Computed values

DFT (PBEsol) gives Al9 Ti2 W1 (P4/mmm, tetragonal) a DOS within ~0.4 eV of EF of 0.598 states/eV per atom. r2SCAN meta-GGA gives the (100) surface of Nb1 Si4 Ti1 (Pmma, orthorhombic) (d_slab = 3.6 Å) (remark: doubtful: it includes the strain energy of another functional's geometry) a surface formation energy of 1.71 J/m2. r2SCAN+D3(BJ) gives a two-dimensional structure of Mo2 S1 Se3 (P2/m, monoclinic) (1-layer) (remark: doubtful) an electron affinity of 4.22 eV. r2SCAN meta-GGA predicts that Cs1 I6 Pt1 Rb1 (F-43m, cubic) (remark: doubtful) has a directionally averaged hole effective mass (harmonic mean) of 0.879 m_0. EAM (force field) predicts that the (010) surface of Mo1 Ta1 Zr1 (Cmmm, orthorhombic) (d_slab = 6.9 Å) has a surface formation energy of 1.79 J/m2. HSE06 hybrid DFT predicts that the (110) surface of Cs2 F3 H3 Pt1 (Fmm2, orthorhombic) (d_slab = 6.2 Å) has a VBM depth below vacuum of 6.26 eV. CHGNet 0.3.0 (machine-learned potential) predicts that the (100) surface of TiSiGe (C2/m) (6.9 Å film) has a surface formation energy of 0.89 J/m2. PBE+D3(BJ) predicts that the (11-20) surface of Mg2 S1 Se1 (P3m1, trigonal) (d_slab = 6.2 Å) has a VBM depth below vacuum of 6.06 eV. DFT (PBEsol) predicts that the (010) surface of Li3Al2GaO6 (C2/m) (8.5 Å film) has an electron affinity of 2.66 eV. DFT (PBEsol) gives neutral Cu_i in Al1 Ga2 In2 P5 (Cm, monoclinic) (30 atoms per supercell, pure elements as reference) a ΔEf of 1.80 eV. PET-OMat-S (machine-learned potential) predicts that TiTaAl4 (P2/m) has a compression modulus of 120 GPa. DFT (PBE) predicts that the (0001) surface of hcp Pd (d_slab = 4.6 Å) has a surface formation energy of 1.25 J/m2. In experiments on Pd (fcc, Fm-3m), the mean surface energy is 2.1 J/m². r2SCAN meta-GGA predicts that the (10-10) surface of wurtzite MgTe (d_slab = 7.9 Å) has an electron affinity of 2.98 eV. SCC-DFTB (tight binding) gives 2H-Ag a DOS within ~0.2 eV of EF of 0.344 states/eV per atom and an average vF of 11.48 10⁵ m/s. DFT (PBEsol) gives the (100) surface of Te (Cmmm) (11.3 Å film) a nearest-neighbor distance averaged over all atoms of 3.069 Å, a height difference between the highest and lowest nuclei in the film of 8.600 Å and a min. internuclear distance of 3.050 Å. DFT (PBEsol) gives C1 Ge1 Si4 (Pm, monoclinic) a cell volume per atom of 16.2 A^3/atom. DFT (PBEsol) predicts that As_Si (next to 4 Sn) in Ge1 Si1 Sn2 (P3m1, trigonal) (substitution level 1/8) has a DOS within ~0.4 eV of EF of 0.210 states/eV per atom. PBE+D3(BJ) predicts that 4H-SnS2 (P6_3mc, hexagonal) has a cell volume per atom of 22.6 A^3/atom. PBE0@PBE predicts that Hf1 S1 Se1 (P3m1, trigonal) has a calculated direct band gap of 3.221 eV. DFT (PBEsol) gives the (11-20) surface of SrGaAl (P-6m2) (8.7 Å film) a DOS within ~0.2 eV of EF of 0.759 states/eV per atom. revPBE+D3(BJ) predicts that Ca12BiP2Sb3O3 (Fmm2) has a cell volume per atom of 23.8 A^3/atom. DFT (PBE) gives the (010) surface of B1 Co1 Ni1 (Ima2, orthorhombic) (d_slab = 7.4 Å) a net spin moment of 0.29 μB per atom. PBEsol+D3 gives Si substituting for P in Zn2PI (R3m) (1 in 7) (remark: doubtful: the moment doesn't fit the electron count, so bands are partly filled on this k-mesh) a total spin moment per cell of 0.533 Bohr magnetons and a maximum site-projected spin moment of 0.124 Bohr magnetons. r2SCAN+D3(BJ) predicts that a two-dimensional structure of S1 Se1 W1 (P3m1, trigonal) (1-layer) (remark: doubtful) has a VBM depth below vacuum of 5.97 eV.